Calculated properties

PBEsol gives Pt substituting for Cu (next to 3 Ag and 8 Al) in CoAgCu2Al6 (P3m1) (1 in 6) a ΔE_sub of -2.16 eV.